DFT results

compound & system & method & remark & isotropic HFCC (33S) of the atom with the largest spin population, charge state +3 [MHz] \\
\hline
near-interfacial V_O defect with one S atom added, a-Al$_2$O$_3$ on a-InGaZnO$_4$ & 6.4 Å from interface 1 on the amorphous InGaZnO$_4$ side & HSE & one site in one model; its depth differs with its charge; this method missed its lab check & 3.3 \\